Relaxed structures from a DFT study of these cases:
- F on N's site with added H near the interface of Al2O3 on GaN(0001)
- F on N's site near the interface of Al2O3 on GaN(0001)

They can include metastable forms and reference structures, such as a clean host or a free molecule. Learned potentials proposed many of the starting structures, and made any amorphous part.

A periodic cell (Al52FGa75H5N74O79, charge +3), relaxed in r2SCAN:
286
Lattice="11.4785 0 0 -0.4415 11.47 0 -0.3313 -0.3754 23.6772" pbc="T T T"
N 7.862 5.499 0.037
N 0.8 10.092 0.044
N 8.741 2.461 0.113
N 2.527 4.008 0.088
N 10.959 4.787 0.142
N 6.543 0.175 0.235
N 0.339 1.691 0.195
N 4.754 6.267 0.169
N 6.966 8.557 0.154
N 3.908 9.366 0.198
N 1.688 7.063 0.264
N 10.051 7.836 0.292
N 9.161 10.894 0.288
Ga 5.165 1.488 0.67
Ga 2.161 2.195 0.7
Ga 7.357 3.74 0.672
Ga 4.319 4.468 0.744
Ga 2.55 10.631 0.744
Ga 8.302 0.735 0.849
Ga 10.475 3.006 0.769
Ga 1.23 5.245 0.808
Ga 9.574 6.008 0.798
Ga 6.561 6.754 0.768
Ga 3.486 7.574 0.819
Ga 0.346 8.36 0.833
Ga 5.675 9.832 0.824
Ga 10.969 11.342 0.796
Ga 8.687 9.089 0.879
N 5.188 1.444 2.669
N 2.113 2.201 2.677
N 10.501 2.971 2.726
N 7.398 3.731 2.681
N 4.312 4.49 2.716
N 6.535 6.79 2.736
N 2.543 10.626 2.714
N 10.953 11.378 2.745
N 8.289 0.694 2.782
N 1.23 5.265 2.763
N 9.609 6.017 2.754
N 3.439 7.564 2.771
N 0.355 8.331 2.782
N 8.722 9.095 2.809
N 5.653 9.858 2.767
Ga 3.437 0.94 3.334
Ga 5.645 3.214 3.325
Ga 2.557 3.97 3.342
Ga 4.772 6.269 3.341
Ga 6.51 0.189 3.361
Ga 0.354 1.7 3.351
Ga 8.725 2.484 3.365
Ga 10.933 4.748 3.367
Ga 7.84 5.498 3.354
Ga 1.674 7.047 3.386
Ga 10.05 7.804 3.37
Ga 6.957 8.571 3.398
Ga 3.875 9.367 3.356
Ga 0.797 10.122 3.384
Ga 9.177 10.887 3.391
N 6.517 0.183 5.322
N 3.427 0.934 5.308
N 0.346 1.694 5.323
N 8.734 2.465 5.335
N 5.645 3.22 5.301
N 2.55 3.971 5.32
N 10.928 4.743 5.338
N 7.849 5.513 5.322
N 4.77 6.281 5.313
N 10.046 7.806 5.336
N 3.872 9.367 5.326
N 0.783 10.117 5.343
N 1.664 7.041 5.384
N 6.962 8.588 5.357
N 9.179 10.88 5.353
Ga 5.189 1.445 5.941
Ga 7.404 3.733 5.947
Ga 4.324 4.491 5.912
Ga 1.214 5.217 5.915
Ga 6.54 6.795 5.94
Ga 3.471 7.576 5.886
Ga 0.31 8.347 5.921
Ga 11.38 -0.08 5.977
Ga 8.282 0.679 5.958
Ga 2.104 2.189 5.96
Ga 10.499 2.955 5.962
Ga 9.605 6.023 5.954
Ga 8.736 9.094 5.968
Ga 5.642 9.879 5.952
Ga 2.543 10.634 5.957
N -0.083 -0.105 7.949
N 8.28 0.662 7.93
N 5.172 1.446 7.906
N 2.095 2.195 7.942
N 10.512 2.951 7.94
N 7.409 3.736 7.915
N 4.318 4.509 7.878
N 9.607 6.024 7.925
N 6.541 6.814 7.905
N 3.447 7.578 7.899
N 0.325 8.32 7.928
N 8.761 9.084 7.937
N 5.63 9.887 7.922
N 2.524 10.628 7.928
N 1.207 5.233 7.955
Ga 1.668 7.042 8.147
Ga 8.732 2.444 8.529
Ga 5.636 3.221 8.504
Ga 2.583 3.968 8.512
Ga 7.841 5.523 8.546
Ga 4.782 6.287 8.461
Ga 6.972 8.618 8.512
Ga 3.865 9.384 8.507
Ga 6.502 0.209 8.575
Ga 3.426 0.93 8.571
Ga 0.338 1.663 8.597
Ga 10.883 4.741 8.557
Ga 10.053 7.785 8.587
Ga 0.784 10.085 8.589
Ga 9.182 10.876 8.571
N 4.777 6.32 10.415
N 8.733 2.445 10.476
N 5.62 3.245 10.451
N 2.611 3.986 10.489
N 7.818 5.527 10.525
N 6.963 8.664 10.46
N 3.833 9.39 10.473
N 9.2 10.88 10.53
N 6.454 0.269 10.559
N 3.398 0.918 10.551
N 0.331 1.632 10.603
N 10.859 4.747 10.556
N 10.066 7.75 10.56
N 0.797 10.005 10.567
F 1.744 6.983 10.738
Ga 7.395 3.709 11.037
Ga 10.454 2.901 11.145
Ga 4.385 4.552 11.076
Ga 1.163 5.009 11.063
Ga 6.545 6.857 11.083
Ga 3.67 7.649 11.06
Ga 8.726 9.122 11.112
Ga 5.642 9.942 11.102
Ga 8.271 0.674 11.194
Ga 5.104 1.547 11.226
Ga 2.105 2.186 11.164
Ga 2.519 10.62 11.207
Ga -0.1 -0.174 11.287
Ga 9.523 6.017 11.306
Ga 0.115 8.455 11.442
H 8.338 0.602 12.726
O 6.563 7.381 12.847
O 7.337 3.324 12.862
O 4.894 4.865 12.856
O 1.153 5.019 12.871
O 3.724 7.475 12.945
O 9.085 8.92 12.928
O 5.272 9.919 12.903
O 4.616 2.127 13.033
O 1.834 2.437 12.979
O -0.241 10.611 13.047
O 10.423 2.991 13.073
O 2.543 10.733 13.083
O 9.045 6.111 13.15
O 0.292 7.816 13.184
H 3.035 7.984 13.407
Al 5.689 3.399 13.724
Al 8.144 7.638 13.698
Al 0.55 3.531 13.823
Al 8.766 2.886 13.876
Al 5.378 8.358 13.912
Al 0.824 6.33 14.013
Al 4.117 10.842 14.009
Al 4.057 5.747 14.173
Al 10.534 9.19 14.167
Al 3.008 2.392 14.35
Al 1.119 11.12 14.29
O 8.656 1.334 14.753
O 2.425 6.243 14.806
O -0.276 5.162 14.853
O 6.978 8.612 14.878
O 5.574 0.446 14.964
O 4.109 3.949 14.953
Al 9.343 5.713 14.954
O 4.219 9.351 15.001
O 3.126 0.714 15.112
O 0.419 0.785 15.109
O 5.102 6.839 15.054
O 9.676 7.631 15.101
O 6.588 2.991 15.237
O 8.948 3.999 15.172
O 0.693 9.616 15.231
O 9.429 10.259 15.224
O 1.504 3.089 15.298
Al 10.151 0.515 15.384
Al 7.036 1.167 15.589
O 7.529 5.942 15.609
Al 7.966 9.637 15.984
Al 6.521 7.295 16.184
Al 7.452 4.22 16.298
Al 4.535 0.843 16.484
Al 0.699 1.998 16.597
Al 2.379 6.532 16.571
O 7.262 11.096 16.567
Al 4.35 4.037 16.75
Al -0.166 5.094 16.681
Al 4.066 9.156 16.724
O 10.38 1.484 16.816
O 0.68 6.588 16.844
O 9.703 5.819 16.925
O 2.57 8.244 16.865
Al 0.954 9.112 16.911
Al 9.636 7.606 17.076
O 7.971 8.243 17.087
O 6.162 1.44 17.191
O 3.837 2.404 17.175
O 5.934 4.583 17.375
O 3.206 5.25 17.43
O 5.326 8.037 17.361
O 10.737 8.951 17.436
O 3.99 10.775 17.449
O 0.094 3.571 17.466
O 8.514 3.818 17.76
Al 9.569 2.455 18.014
Al 7.155 0.378 18.09
O 1.58 1.387 18.065
O 1.549 9.871 18.473
O 8.515 1.195 18.742
Al 9.056 5.355 18.705
Al 3.291 2.319 18.89
O 9.698 7.205 18.973
Al 5.075 7.685 19.096
Al 10.287 9.36 19.13
Al 1.556 -0.001 19.206
Al 5.89 4.65 19.232
O 2.149 3.674 19.335
O 5.914 10.808 19.257
O -0.614 11.065 19.306
Al 0.331 3.493 19.377
O 10.738 4.978 19.37
Al 2.929 5.324 19.404
O 4.644 6.02 19.434
O 1.675 6.653 19.429
O 3.748 8.835 19.398
O 8.688 10.143 19.355
Al 4.104 10.675 19.383
O 10.588 2.22 19.473
O 3.411 0.626 19.585
O 4.795 3.27 19.624
Al 9.876 0.532 19.692
O 7.544 5.208 19.707
Al 1.944 8.46 19.651
Al -0.195 6.675 19.811
O 6.512 8.109 19.939
Al 7.123 9.704 19.881
O 0.111 8.508 20.065
O 1.595 -0.271 21.135
O 6.734 2.095 21.326
O 0.541 3.647 21.3
O 3.039 5.143 21.308
O 3.978 10.629 21.326
O 9.332 0.646 21.415
Al 5.234 2.933 21.544
O 5.802 4.768 21.505
O 10.771 6.308 21.539
O 2.042 8.655 21.468
O 3.417 2.295 21.57
O 8.974 3.862 21.579
O 7.25 9.769 21.646
Al 3.171 0.472 21.689
Al 7.608 5.134 21.653
O 8.023 6.925 21.728
O 4.83 7.651 21.734
O 10.037 9.273 21.737
Al 0.484 9.605 21.775
Al 8.344 2.142 21.901
Al 2.237 3.644 21.875
Al 10.613 4.517 21.944
Al 6.638 8.077 21.893
Al 4.48 5.901 21.981
Al 3.665 9.011 22.021
Al 9.633 7.53 22.14
Al 8.774 10.49 22.147
H 6.249 -0.23 22.891
H -0.015 1.293 22.85
H 1.356 6.711 22.92
N 3.097 0.514 23.66
N 5.267 2.867 23.651

A periodic cell (Al52FGa75H5N74O79, charge +1), relaxed in r2SCAN:
286
Lattice="11.4785 0 0 -0.4415 11.47 0 -0.3313 -0.3754 23.6772" pbc="T T T"
N 7.859 5.497 0.03
N 0.797 10.092 0.034
N 8.736 2.457 0.105
N 2.526 4.006 0.083
N 10.954 4.786 0.125
N 6.965 8.556 0.148
N 6.54 0.173 0.232
N 0.337 1.688 0.181
N 4.754 6.267 0.157
N 1.686 7.063 0.249
N 3.91 9.366 0.189
N 10.048 7.836 0.286
N 9.156 10.892 0.281
Ga 5.163 1.487 0.673
Ga 2.159 2.191 0.693
Ga 7.355 3.739 0.673
Ga 4.319 4.468 0.739
Ga 2.549 10.629 0.739
Ga 8.299 0.733 0.85
Ga 10.472 3.004 0.759
Ga 1.225 5.243 0.799
Ga 9.572 6.007 0.791
Ga 6.558 6.753 0.768
Ga 3.486 7.572 0.81
Ga 0.344 8.359 0.826
Ga 5.674 9.83 0.827
Ga 10.966 11.339 0.792
Ga 8.684 9.087 0.88
N 5.186 1.443 2.665
N 2.109 2.192 2.662
N 10.493 2.963 2.71
N 7.394 3.73 2.677
N 4.313 4.489 2.701
N 1.223 5.258 2.744
N 9.6 6.016 2.739
N 6.53 6.789 2.73
N 2.543 10.622 2.702
N 10.947 11.374 2.734
N 8.284 0.689 2.778
N 3.437 7.561 2.753
N 0.35 8.33 2.765
N 8.716 9.092 2.803
N 5.651 9.854 2.764
Ga 3.434 0.934 3.337
Ga 0.349 1.696 3.347
Ga 5.64 3.214 3.333
Ga 2.557 3.964 3.33
Ga 4.766 6.268 3.345
Ga 6.505 0.184 3.37
Ga 8.718 2.48 3.369
Ga 10.921 4.743 3.355
Ga 7.834 5.499 3.364
Ga 1.671 7.043 3.378
Ga 10.046 7.801 3.37
Ga 6.954 8.567 3.412
Ga 3.872 9.36 3.359
Ga 0.795 10.119 3.382
Ga 9.173 10.882 3.397
N 6.509 0.176 5.323
N 3.426 0.928 5.301
N 0.339 1.689 5.309
N 8.721 2.458 5.33
N 5.638 3.222 5.301
N 2.556 3.955 5.285
N 10.903 4.732 5.305
N 7.837 5.516 5.325
N 4.76 6.281 5.303
N 1.655 7.032 5.344
N 10.04 7.8 5.321
N 3.869 9.359 5.314
N 0.783 10.117 5.325
N 6.958 8.582 5.361
N 9.173 10.871 5.35
Ga 4.313 4.498 5.926
Ga 1.202 5.195 5.874
Ga 3.451 7.57 5.9
Ga 0.309 8.343 5.92
Ga 11.379 -0.087 5.981
Ga 8.275 0.67 5.971
Ga 5.184 1.445 5.953
Ga 2.1 2.183 5.957
Ga 10.489 2.948 5.962
Ga 7.398 3.735 5.96
Ga 9.601 6.023 5.966
Ga 6.52 6.792 5.968
Ga 8.737 9.082 5.988
Ga 5.633 9.869 5.973
Ga 2.545 10.624 5.966
N 1.182 5.168 7.824
N -0.086 -0.112 7.937
N 8.271 0.65 7.931
N 5.172 1.455 7.909
N 2.088 2.181 7.927
N 10.492 2.927 7.925
N 7.4 3.743 7.919
N 4.303 4.526 7.885
N 9.601 6.026 7.929
N 6.509 6.814 7.924
N 3.413 7.578 7.873
N 0.326 8.326 7.879
N 8.77 9.069 7.946
N 5.627 9.877 7.929
N 2.537 10.625 7.919
Ga 1.633 6.99 8.15
Ga 8.714 2.436 8.538
Ga 5.62 3.239 8.519
Ga 2.557 3.966 8.496
Ga 10.877 4.72 8.546
Ga 4.732 6.322 8.533
Ga 6.979 8.614 8.541
Ga 6.492 0.202 8.593
Ga 3.423 0.928 8.575
Ga 0.33 1.652 8.602
Ga 7.828 5.537 8.569
Ga 10.091 7.783 8.632
Ga 3.858 9.363 8.558
Ga 0.793 10.079 8.593
Ga 9.185 10.866 8.584
F 1.161 6.578 9.992
N 3.404 0.952 10.546
N 8.692 2.431 10.478
N 5.599 3.291 10.461
N 2.584 3.975 10.474
N 10.786 4.67 10.542
N 7.784 5.564 10.539
N 4.647 6.428 10.473
N 7.014 8.667 10.478
N 3.883 9.412 10.495
N 0.822 10.059 10.548
N 9.207 10.879 10.534
N 6.45 0.275 10.569
N 0.32 1.626 10.601
N 10.193 7.764 10.601
Ga 7.385 3.738 11.04
Ga 1.101 4.968 11.029
Ga 10.419 2.867 11.139
Ga 4.346 4.624 11.065
Ga 6.452 6.895 11.093
Ga 8.827 9.087 11.113
Ga 5.651 9.917 11.093
Ga 8.264 0.654 11.196
Ga 5.102 1.576 11.222
Ga 2.092 2.192 11.159
Ga 3.245 7.699 11.175
Ga 2.555 10.637 11.186
Ga 9.533 6.046 11.284
Ga -0.515 11.258 11.281
Ga 0.572 8.278 11.387
H 8.348 0.616 12.729
O 1.094 5.044 12.845
O 7.334 3.337 12.869
O 4.894 4.876 12.861
O 6.593 7.363 12.873
O 5.36 9.923 12.919
O 4.612 2.146 13.038
O 1.827 2.468 12.984
O 9.078 8.963 12.952
O 10.41 2.98 13.08
O 3.874 7.506 13.076
O -0.214 10.69 13.075
O 2.596 10.801 13.092
O 9.051 6.112 13.153
O 0.217 7.861 13.29
H 3.164 7.954 13.567
Al 5.681 3.418 13.718
Al 8.176 7.652 13.69
Al 0.53 3.552 13.811
Al 8.762 2.886 13.874
Al 5.416 8.341 13.909
Al 0.808 6.358 13.996
Al 4.186 10.807 13.965
Al 10.579 9.218 14.088
Al 4.08 5.809 14.154
Al 1.151 11.186 14.291
Al 3.004 2.444 14.351
O 8.65 1.337 14.766
O 2.418 6.245 14.795
O -0.29 5.18 14.851
Al 9.334 5.714 14.947
O 6.996 8.598 14.901
O 5.547 0.457 14.958
O 4.101 3.96 14.958
O 4.257 9.355 15.009
O 0.418 0.839 15.107
O 5.126 6.812 15.136
O 9.639 7.612 15.128
O 3.078 0.805 15.169
O 6.577 2.995 15.243
O 8.949 3.993 15.182
O 9.466 10.256 15.231
O 1.475 3.149 15.31
O 0.754 9.702 15.257
Al 10.161 0.517 15.369
Al 7.021 1.165 15.577
O 7.542 5.927 15.67
Al 7.998 9.63 15.975
Al 6.542 7.299 16.207
Al 7.453 4.21 16.31
Al 4.502 0.856 16.466
Al 0.697 2.001 16.584
Al 2.384 6.527 16.557
O 7.255 11.081 16.55
Al 4.355 4.051 16.742
Al -0.16 5.068 16.658
Al 4.077 9.157 16.719
O 10.379 1.45 16.831
O 0.704 6.53 16.895
O 2.574 8.243 16.874
Al 0.984 9.166 16.908
O 9.722 5.807 16.961
Al 9.652 7.599 17.051
O 7.992 8.261 17.119
O 6.151 1.427 17.183
O 3.845 2.426 17.198
O 5.936 4.566 17.398
O 3.221 5.263 17.444
O 5.344 8.063 17.386
O 10.775 8.928 17.435
O 3.975 10.78 17.445
O 0.049 3.553 17.485
O 8.514 3.804 17.775
Al 9.581 2.447 18.01
Al 7.154 0.366 18.069
O 1.573 1.399 18.075
O 1.568 9.887 18.49
O 8.51 1.183 18.735
Al 9.065 5.349 18.702
Al 3.292 2.329 18.896
O 9.715 7.221 18.991
Al 5.075 7.688 19.102
Al 10.284 9.33 19.12
Al 1.547 0.008 19.21
Al 5.893 4.647 19.237
O 5.912 10.801 19.245
O 2.142 3.681 19.335
O -0.617 11.047 19.301
Al 0.323 3.48 19.38
O 10.728 4.966 19.419
Al 2.929 5.328 19.395
O 3.75 8.836 19.412
O 8.691 10.134 19.358
Al 4.097 10.679 19.366
O 10.582 2.204 19.487
O 4.648 6.023 19.451
O 1.68 6.657 19.456
O 3.41 0.634 19.59
O 4.794 3.273 19.646
Al 9.87 0.513 19.68
O 7.548 5.212 19.71
Al 1.948 8.464 19.653
Al -0.186 6.674 19.813
O 6.516 8.102 19.947
Al 7.121 9.698 19.87
O 0.12 8.515 20.076
O 1.589 -0.261 21.135
O 6.732 2.091 21.324
O 0.542 3.632 21.304
O 3.039 5.14 21.307
O 3.981 10.636 21.322
O 9.327 0.64 21.408
Al 5.234 2.933 21.545
O 5.807 4.769 21.506
O 10.783 6.316 21.547
O 2.046 8.665 21.47
O 3.414 2.295 21.572
O 8.97 3.858 21.576
O 7.243 9.771 21.639
Al 3.172 0.473 21.683
Al 7.609 5.134 21.652
O 8.026 6.925 21.727
O 4.831 7.653 21.733
O 10.031 9.272 21.735
Al 0.482 9.606 21.765
Al 8.343 2.137 21.895
Al 2.237 3.643 21.873
Al 10.613 4.518 21.923
Al 6.639 8.078 21.891
Al 4.481 5.902 21.97
Al 3.67 9.017 22.015
Al 9.635 7.532 22.137
Al 8.768 10.487 22.141
H -0.016 1.289 22.837
H 6.246 -0.232 22.888
H 1.352 6.711 22.906
N 5.267 2.865 23.644
N 3.097 0.512 23.652

A periodic cell (Al52FGa75H5N74O79, charge +1), relaxed in r2SCAN:
286
Lattice="11.4785 0 0 -0.4415 11.47 0 -0.3313 -0.3754 23.6772" pbc="T T T"
N 7.846 5.491 0.034
N 0.788 10.083 0.04
N 8.725 2.452 0.11
N 2.517 4.002 0.063
N 10.94 4.779 0.118
N 6.948 8.55 0.149
N 6.524 0.164 0.227
N 0.323 1.682 0.183
N 4.737 6.259 0.169
N 1.67 7.056 0.248
N 3.89 9.355 0.182
N 10.03 7.829 0.296
N 9.143 10.889 0.284
Ga 5.146 1.478 0.664
Ga 2.146 2.192 0.685
Ga 7.339 3.733 0.67
Ga 4.3 4.461 0.742
Ga 2.536 10.62 0.742
Ga 8.282 0.726 0.845
Ga 10.461 3.002 0.761
Ga 1.213 5.234 0.788
Ga 9.56 5.997 0.795
Ga 6.542 6.745 0.77
Ga 3.466 7.565 0.814
Ga 0.329 8.351 0.83
Ga 5.652 9.822 0.822
Ga 10.956 11.332 0.793
Ga 8.668 9.082 0.881
N 5.167 1.436 2.657
N 2.094 2.195 2.658
N 10.48 2.962 2.712
N 7.374 3.723 2.67
N 4.289 4.485 2.708
N 1.208 5.254 2.734
N 9.587 6.008 2.747
N 6.507 6.781 2.731
N 2.525 10.613 2.708
N 10.935 11.367 2.735
N 8.264 0.685 2.772
N 3.417 7.555 2.752
N 0.333 8.322 2.766
N 8.699 9.085 2.804
N 5.626 9.847 2.761
Ga 3.413 0.931 3.328
Ga 0.336 1.692 3.34
Ga 5.619 3.209 3.324
Ga 2.531 3.967 3.344
Ga 6.485 0.177 3.36
Ga 8.703 2.477 3.358
Ga 10.918 4.74 3.365
Ga 7.814 5.492 3.353
Ga 4.74 6.267 3.355
Ga 1.653 7.035 3.379
Ga 10.034 7.796 3.376
Ga 6.933 8.561 3.4
Ga 3.85 9.345 3.37
Ga 0.777 10.104 3.391
Ga 9.156 10.878 3.384
N 6.489 0.168 5.315
N 3.401 0.927 5.291
N 0.324 1.684 5.3
N 8.707 2.458 5.318
N 5.616 3.216 5.29
N 2.52 3.97 5.306
N 10.906 4.735 5.321
N 7.81 5.507 5.311
N 4.725 6.286 5.319
N 1.634 7.028 5.33
N 10.029 7.796 5.332
N 6.935 8.576 5.347
N 3.842 9.335 5.329
N 0.761 10.094 5.339
N 9.154 10.871 5.334
Ga 5.161 1.439 5.936
Ga 7.377 3.726 5.944
Ga 4.291 4.493 5.918
Ga 1.192 5.241 5.945
Ga 9.575 6.009 5.939
Ga 11.36 -0.092 5.96
Ga 8.259 0.669 5.951
Ga 2.08 2.189 5.953
Ga 10.478 2.946 5.95
Ga 6.496 6.787 5.953
Ga 3.389 7.551 5.961
Ga 0.315 8.304 5.958
Ga 8.712 9.084 5.957
Ga 5.608 9.858 5.958
Ga 2.527 10.62 5.95
N -0.111 -0.103 7.917
N 8.262 0.651 7.91
N 5.149 1.445 7.888
N 2.071 2.187 7.921
N 10.481 2.925 7.913
N 7.381 3.725 7.903
N 4.289 4.513 7.872
N 1.167 5.217 7.907
N 9.56 6.001 7.898
N 6.496 6.808 7.911
N 3.353 7.552 7.938
N 0.298 8.3 7.923
N 8.719 9.084 7.915
N 5.6 9.87 7.915
N 2.52 10.622 7.902
Ga 8.707 2.433 8.526
Ga 5.601 3.225 8.499
Ga 2.544 3.971 8.502
Ga 10.857 4.716 8.527
Ga 7.798 5.513 8.547
Ga 4.722 6.302 8.502
Ga 10 7.772 8.528
Ga 6.943 8.609 8.528
Ga 3.832 9.35 8.532
Ga 0.769 10.097 8.531
Ga 6.481 0.2 8.55
Ga 3.401 0.924 8.562
Ga 0.318 1.655 8.595
Ga 1.589 6.986 8.597
Ga 9.167 10.867 8.566
N 5.592 3.257 10.435
N 4.749 6.343 10.445
N 6.472 0.285 10.507
N 3.372 0.932 10.523
N 8.723 2.441 10.467
N 2.567 4.022 10.47
N 10.826 4.705 10.506
N 7.781 5.516 10.527
N 10.041 7.724 10.515
N 6.981 8.664 10.474
N 3.869 9.423 10.48
N 0.809 9.997 10.497
N 9.21 10.87 10.52
N 0.324 1.607 10.592
Ga 0.406 8.15 10.834
Ga 1.154 5.264 10.889
Ga 7.367 3.691 11.039
Ga 2.086 2.23 11.141
Ga 10.46 2.894 11.131
Ga 4.347 4.563 11.078
Ga 6.531 6.867 11.123
Ga 8.773 9.108 11.121
Ga 5.662 9.973 11.078
Ga 8.276 0.67 11.178
Ga 5.1 1.532 11.178
Ga 9.513 5.972 11.225
Ga 3.719 7.722 11.238
Ga 2.518 10.619 11.2
Ga -0.512 11.236 11.279
F 1.931 7.665 11.961
H 8.323 0.599 12.711
O 1.075 5.05 12.748
O 7.323 3.333 12.862
O 4.857 4.795 12.896
O 6.7 7.373 12.891
O 5.386 10.05 12.895
O 4.694 1.989 12.97
O 1.848 2.453 12.968
O 4.155 7.545 12.977
O 9.102 8.999 12.954
O 10.414 2.993 13.066
O 9.208 6.199 13.142
O -0.207 10.707 13.082
O 2.579 10.795 13.074
H 10.557 7.175 13.191
O -0.065 7.675 13.339
Al 8.213 7.7 13.745
Al 5.636 3.313 13.753
Al 0.553 3.572 13.754
Al 8.748 2.902 13.881
Al 4.194 6.074 13.945
Al 5.43 8.465 13.872
Al 0.942 6.309 13.963
Al 4.172 10.928 13.968
Al 10.568 9.305 14.123
Al 1.177 11.115 14.32
Al 2.965 2.368 14.379
O 2.548 6.188 14.685
O 8.691 1.338 14.755
O -0.202 5.185 14.842
O 7 8.648 14.906
O 5.585 0.514 15
O 4.169 3.615 14.973
Al 9.395 5.732 14.995
O 4.338 9.464 15.004
O 3.127 0.705 15.144
O 0.481 0.75 15.21
O 6.685 2.985 15.222
O 8.97 4.039 15.156
O 5.133 6.826 15.192
O 9.553 7.637 15.158
O 0.713 9.556 15.193
O 1.468 3.104 15.27
O 9.465 10.298 15.26
Al 10.2 0.559 15.391
Al 7.068 1.19 15.604
O 7.579 5.964 15.739
Al 7.994 9.668 15.995
Al 6.538 7.337 16.213
Al 7.459 4.231 16.294
Al 2.576 6.554 16.426
Al 4.544 0.869 16.498
Al 0.724 2.05 16.613
Al -0.01 5.179 16.644
O 7.271 11.117 16.581
Al 4.34 3.97 16.709
O 0.832 6.727 16.67
Al 4.143 9.22 16.695
O 10.389 1.609 16.787
O 2.701 8.25 16.812
Al 0.971 8.887 16.835
O 9.842 5.829 16.946
Al 9.575 7.599 17.084
O 6.183 1.475 17.214
O 7.957 8.314 17.152
O 3.827 2.373 17.262
O 5.918 4.517 17.368
O 3.2 5.218 17.38
O 5.369 8.109 17.404
O 10.743 8.881 17.423
O 0.234 3.68 17.491
O 4.021 10.803 17.485
O 8.529 3.845 17.755
Al 9.526 2.456 18.026
Al 7.14 0.377 18.098
O 1.561 1.412 18.107
O 1.525 9.795 18.423
O 8.516 1.178 18.748
Al 9.072 5.346 18.715
Al 3.302 2.309 18.956
O 9.661 7.169 18.994
Al 1.573 -0.043 19.149
Al 5.065 7.688 19.099
Al 10.318 9.378 19.084
Al 5.883 4.63 19.2
O 5.933 10.794 19.276
O -0.606 11.077 19.253
O 10.58 2.234 19.45
Al 0.346 3.493 19.364
O 2.172 3.678 19.385
Al 2.915 5.336 19.369
O 4.633 6.011 19.394
O 1.632 6.645 19.396
O 3.737 8.827 19.44
O 8.717 10.134 19.374
Al 4.119 10.661 19.395
O 10.716 4.956 19.451
O 3.4 0.588 19.598
Al 1.924 8.451 19.639
Al 9.892 0.533 19.69
O 4.818 3.25 19.663
O 7.531 5.19 19.703
Al -0.229 6.673 19.837
Al 7.146 9.672 19.864
O 6.506 8.089 19.953
O 0.082 8.505 20.07
O 1.581 -0.308 21.113
O 6.729 2.072 21.335
O 0.531 3.621 21.301
O 3.025 5.164 21.297
O 3.976 10.619 21.338
O 9.345 0.645 21.412
O 3.401 2.278 21.548
Al 5.234 2.926 21.546
O 5.79 4.769 21.52
O 2.021 8.626 21.462
O 8.954 3.851 21.575
Al 7.591 5.127 21.648
O 10.77 6.318 21.565
O 7.254 9.756 21.635
Al 3.15 0.451 21.676
O 8.014 6.915 21.729
O 4.821 7.636 21.732
Al 2.233 3.645 21.842
O 10.031 9.267 21.76
Al 0.469 9.585 21.775
Al 8.338 2.133 21.904
Al 10.601 4.51 21.912
Al 6.627 8.07 21.891
Al 4.467 5.893 21.989
Al 3.648 8.992 22.005
Al 8.769 10.485 22.142
Al 9.616 7.53 22.15
H -0.034 1.286 22.839
H 6.228 -0.243 22.883
H 1.338 6.71 22.905
N 3.077 0.504 23.647
N 5.249 2.859 23.642
